DFT results

| Compound | System | Method | Remark | Electric quadrupole coupling constant C_Q of the O-17 nucleus [MHz] |
|---|---|---|---|---|
| amorphous In-Ga-Zn-O (In:Ga:Zn = 2:1:2) | O atom (bonded to 3 In and 1 Zn at 2.11 to 2.22 Å), defect-free, quenched sample 3 | r2SCAN with semicore states | such values missed their lab check; a learned potential made the glass | 3.31 |
| underdense amorphous InGaZnO4 of density 5.24 g/cm³ | O atom (bonded to 1 In, 2 Ga and 1 Zn; to 1 In and 2 Ga without the defect; 2.95 Å from the defect) at an O vacancy holding one H (charge -1; as H on metal; the missing O was bonded to 2 In and 1 Zn; nearest metals In at 1.6 Å, In at 1.8 Å, Zn at 2.2 Å, Zn at 2.6 Å and In at 3.4 Å) | LAK on r2SCAN geometries | such values missed their lab check; a learned potential made the glass; metals trap two of the electrons, and in HSE06 such forms are almost never as stable as charge +1 | -3.12 |
| amorphous In-Ga-Zn-O (In:Ga:Zn = 5:1:3) | O atom (bonded to 2 In and 1 Ga; 3.94 Å from the defect) at interstitial H (charge -1; as H on metal; nearest metals Zn at 1.7 Å, Ga at 1.7 Å, Zn at 2.8 Å, Zn at 2.9 Å and Ga at 3.1 Å) | HSE06 on r2SCAN geometries | such values missed their lab check; a learned potential made the glass; usually not the lowest form at this charge; includes a lasting rearrangement of the glass | 6.16 |
| amorphous In-Ga-Zn-O (In:Ga:Zn = 1:3:6) | O atom (bonded to 2 Ga and 1 Zn at 1.81 to 2.03 Å), defect-free, quenched sample 4 | r2SCAN with semicore states | such values missed their lab check; a learned potential made the glass | 5.77 |
| amorphous In-Ga-Zn-O (In:Ga:Zn = 3:1:2) | O atom (bonded to 1 Ga and 2 Zn at 1.84 to 2.00 Å), defect-free, quenched sample 7 | r2SCAN with semicore states | such values missed their lab check; a learned potential made the glass | 4.04 |
| amorphous In-Ga-Zn-O (In:Ga:Zn = 4:2:3) | O atom (bonded to 1 In and 2 Ga; 3.14 Å from the defect) at interstitial H (charge -1; as a hydroxyl; nearest metals Ga at 2.3 Å, Zn at 2.5 Å, Zn at 2.5 Å, Zn at 2.5 Å and Ga at 2.6 Å) | LAK on r2SCAN geometries | such values missed their lab check; a learned potential made the glass; it may ionize in a larger cell; metals trap two of the electrons, and in HSE06 such forms are almost never as stable as charge +1 | -4.08 |